formula & case & functional & remark & result \\
\hline
splitting of the silicon–nitrogen bond of Si(OH)$_2$-NH in the Si(OH)$_2$NH(SiH$_2$NH)$_3$ ring, a molecular model of silicon nitride, on reaction with HF in water & with 3 extra explicit water molecules and 1 M etchant, via an associative route other than the lowest route identified & r2SCAN-D4/SMD//B3LYP-D4 & this method missed its lab check; ωB97M-V's Si-N barriers are far below those from measured etch rates & Gibbs energy barrier at 25 °C (largest rise from the reactants or any minimum reached first) 50.2 kJ/mol \\
Ge–Si bond cleavage in GeHF$_2$-SiH$_3$ (a cluster model of SiGe) by OH⁻ in aqueous solution & extra explicit waters: 3, etchant: 1 M, mechanism: associative & PBE0-D3(BJ)/SMD//B3LYP-D4 & this method missed its lab check; rough, as its top isn't a saddle; ωB97M-V's barriers for Ge and SiGe are far above those from measured etch rates & Gibbs energy barrier at 25 °C (largest rise from the reactants or any minimum reached first) 125.7 kJ/mol; log10 of the Eyring rate per bond in s⁻¹ (25 °C, 1 mol/L of etchant) -9.2 \\
the aqueous cleavage of the Si-O bond of Si(CH3)3-OSi(OH)3 (a cluster model of a silylated oxide or low-k film) by water (helped by HF) & 3 further explicit waters, etchant at 1 mol/L, direct path with no adduct & ωB97M-V/SMD//B3LYP-D4 & this method missed its lab check & Gibbs energy barrier at 25 °C (largest rise from the reactants or any minimum reached first) 103.8 kJ/mol; log10 of the Eyring rate per bond in s⁻¹ (25 °C, 1 mol/L of etchant) -5.4; log10 of the second-order Eyring rate constant per bond in L mol⁻¹ s⁻¹ (25 °C, dilute limit) -5.4 \\
the aqueous cleavage of the Si-P bond of SiH2(OH)-PH2 (a cluster model of phosphorus-doped silicon) by OH⁻ & 3 further explicit waters, etchant at 1 mol/L, associative path & DLPNO-CCSD(T)/CBS//B3LYP-D4 plus ωB97M-V/SMD solvation & this method missed its lab check & Gibbs energy barrier at 25 °C (largest rise from the reactants or any minimum reached first) 65.1 kJ/mol; log10 of the Eyring rate per bond in s⁻¹ (25 °C, 1 mol/L of etchant) 1.4 \\
the aqueous cleavage of the Si-P bond of SiH2(OH)-PH2 (a cluster model of phosphorus-doped silicon) by F⁻ & 3 further explicit waters, etchant at 1 mol/L, associative path & LC-ωPBE-D3(BJ)/SMD//B3LYP-D4 & this method missed its lab check & Gibbs energy barrier at 25 °C (largest rise from the reactants or any minimum reached first) 57.2 kJ/mol; log10 of the Eyring rate per bond in s⁻¹ (25 °C, 1 mol/L of etchant) 2.8 \\
the aqueous cleavage of the Si-Ge bond of Si(OSiH3)3-GeH3 (a cluster model of SiGe under its native oxide) by F⁻ & 3 further explicit waters, etchant at 1 mol/L, associative path & ωB97M-V/C-PCM//B3LYP-D4 & this method missed its lab check; rough, as its top isn't a saddle; ωB97M-V's barriers for Ge and SiGe are far above those from measured etch rates & Gibbs energy barrier at 25 °C (largest rise from the reactants or any minimum reached first) 50.9 kJ/mol; log10 of the Eyring rate per bond in s⁻¹ (25 °C, 1 mol/L of etchant) 3.9 \\
breaking of the Si–O bond in the SiO$_2$ model compound Si(OH)$_2$F-OSiH$_3$ by HF combined with ethanoic acid under aqueous conditions & associative mechanism, 3 additional explicit waters, preformed etchant complex at 1 mol/L & ωB97M-V/C-PCM//B3LYP-D4 & this method missed its lab check & Gibbs energy barrier at 25 °C (largest rise from the reactants or any minimum reached first) 51.5 kJ/mol; log10 of the Eyring rate per bond in s⁻¹ (25 °C, 1 mol/L of preassociated etchant) 3.8 \\
breaking of the Si-O bond in Si(OH)$_3$-OH with HF$_2$⁻ as the aqueous etching species & no further explicit waters, etchant at 1 mol/L, associative path & r2SCAN-D4/SMD//B3LYP-D4 & this method missed its lab check; with so few waters the separated reactants lie too high, so the etchant seems too reactive & Gibbs energy barrier at 25 °C (largest rise from the reactants or any minimum reached first) 42.3 kJ/mol; log10 of the Eyring rate per bond in s⁻¹ (25 °C, 1 mol/L of etchant) 5.4 \\
aqueous oxidation of the Si-H bond of Si-H on the dimer of a nine-atom cage cut from Si(100) and capped with H (a cluster model of silicon) by H2O2 & +3 explicit H2O, 1 M etchant, 1-step oxidation, alternative to the lowest route found & ωB97M-V/SMD//B3LYP-D4 & this method missed its lab check; probably too high, as this functional overestimates saddles with a long O-O bond & Gibbs energy barrier at 25 °C (largest rise from the reactants or any minimum reached first) 175.4 kJ/mol \\
aqueous Si–N bond cleavage by F⁻ at a Si(NH$_2$)-NH corner site of the Si$_4$(NH)$_6$ cage model of silicon nitride (other corners H-terminated) & extra explicit waters: 3, etchant: 1 M, mechanism: associative & r2SCAN-D4/SMD//B3LYP-D4 & this method missed its lab check; ωB97M-V's Si-N barriers are far below those from measured etch rates & Gibbs energy barrier at 25 °C (largest rise from the reactants or any minimum reached first) 50.0 kJ/mol; log10 of the Eyring rate per bond in s⁻¹ (25 °C, 1 mol/L of etchant) 4.0 \\
the aqueous cleavage of the Si-H bond of Si(OH)2F-H by HF2⁻ & 3 further explicit waters, etchant at 1 mol/L, associative path & PBE0-D3(BJ)/SMD//B3LYP-D4 & this method missed its lab check & Gibbs energy barrier at 25 °C (largest rise from the reactants or any minimum reached first) 51.9 kJ/mol; log10 of the Eyring rate per bond in s⁻¹ (25 °C, 1 mol/L of etchant) 3.7 \\
aqueous cleavage of the B-O bond of [B(OH)2F-OSiH3]⁻ (a cluster model of borosilicate glass) by acid hydrolysis with H3O⁺ & dissociative route in 1 M etchant with 3 extra explicit solvent waters & r2SCAN-D4/SMD//B3LYP-D4 & this method missed its lab check & Gibbs energy barrier at 25 °C (largest rise from the reactants or any minimum reached first) 35.2 kJ/mol; log10 of the Eyring rate per bond in s⁻¹ (25 °C, 1 mol/L of etchant) 6.6 \\